1. Ti3Pt2NiSi3 (Cm, no. 8): SCAN+rVV10 (remark: doubtful) CBM effective mass 2.62 m_0
2. Pb3SnTe4 (C2/m): DFT (PBEsol) (remark: doubtful) CBM effective mass 0.12 m_0
3. magnesium scandium sulfide (R-3m, no. 166), shear strain of +1.8% between the [11-20] and [1-100] directions: rev-vdW-DF2 CBM effective mass 1.41 m_0
4. Pb3MoO6 (C2/m, no. 12): DFT (r2SCAN) CBM effective mass 0.70 m_0
5. C6Cl2N2S4 (P2_1/c, no. 14), biaxially strained by +2.4% in the (001) plane: rVV10 CBM effective mass 1.60 m_0
6. HfSn3S7Se (R3m, no. 160), biaxially strained by -1.6% in the (0001) plane: DFT (r2SCAN) CBM effective mass 0.40 m_0
7. ZnAg2SnS4 (I222, no. 23): DFT (PBEsol) CBM effective mass 0.38 m_0
8. Si4H8N2S2 (C2/c, no. 15): r2SCAN+rVV10 CBM effective mass 1.19 m_0
9. H3Se2 (P1, no. 1): DFT (r2SCAN) CBM effective mass 0.62 m_0
10. LiBa2CuP2 (P-6m2, no. 187): DFT (r2SCAN) CBM effective mass 0.52 m_0
11. YGaB2O6 (R-3, no. 148): MS2 CBM effective mass 0.64 m_0
12. LaFCl2 (R3m, no. 160), 4 GPa: HSE06+D3 (remark: doubtful: two programs disagree under rev-vdW-DF2) CBM effective mass 0.91 m_0
13. Cd2SnSe3S (Cm, no. 8): DFT (r2SCAN) CBM effective mass 0.19 m_0
14. Cs2NaCoC6N6 (Fm-3m, no. 225), biaxially strained by +1.2% in the (001) plane: DFT (PBEsol) (remark: doubtful) CBM effective mass 6.13 m_0
15. Li2AlH5 (P4/mmm): mBEEF CBM effective mass 0.67 m_0
16. K2LiGaF6 (Fm-3m, no. 225): PBEsol+D3(BJ) CBM effective mass 0.64 m_0